{"compound": "NaSb", "space_group": "P21/c", "method": "r2SCAN+rVV10", "density [g/cm³]": 4.12, "energy above competing phases [meV/atom]": -30, "cohesive energy [eV/atom]": 2.40, "measured": "density = 4.03 g/cm³ (monoclinic, calculated density)"}
{"compound": "Li2FeCuAs2", "space_group": "R3m", "method": "r²SCAN", "shear modulus [GPa]": 35, "Young's modulus [GPa]": 89}
{"compound": "MoSiO5", "space_group": "P4/n", "method": "r2SCAN+rVV10", "density [g/cm³]": 4.11, "energy above competing phases [meV/atom]": 30, "cohesive energy [eV/atom]": 6.06}
{"compound": "Cr3Fe3Ge2C", "space_group": "Amm2", "method": "r²SCAN", "density [g/cm³]": 7.44, "cohesive energy [eV/atom]": 4.29, "states at Fermi level [per eV per atom]": 0.606}